| compound | space group | system | theory | result |
|---|---|---|---|---|
| In2GaTeSe2 | Cm | sheet, 1 layer | rVV10 | formation enthalpy -0.34 eV/atom |
| monoclinic Sr2Cu2HfSe5 (010) surface | #12 | 4.0-Å-thick slab | optPBE-vdW | calculated direct band gap 1.832 eV |